[transition-state theory on rev-vdW-DF2//r2SCAN+rVV10 (no better than guessing on published processes)] bare W(110) vs. amorphous Si3N4, NH2 and NH densities 4.3 and 4.3 nm⁻², initial uptake of Mo(CO)6 after the inhibitor 3-hexyne (100 Pa; a layer with a one-molecule gap in each cell wherever it stays), under 10 Pa of precursor (remark: this method missed its lab check on sticking probabilities; first steps on ideal surfaces, not a film's selectivity; one patch of a glass that a learned potential made; the slab has a lower form; this approach missed its lab check on selectivity; uptake on W(110) may be too high): log10 of the relative uptake rate on W(110) versus Si3N4 at 150 °C = 13.2, log10 of the relative uptake rate on W(110) versus Si3N4 at 250 °C = 11.5, log10 of the relative uptake rate on W(110) versus Si3N4 at 350 °C = 10.3